Calculated properties

[ωB97X-D3(BJ)] gaseous Ru(Me-amd)2(CO), name: carbonylbis(N,N'-dimethylacetamidinato)ruthenium: largest N–Ru–N bond angle = 166 deg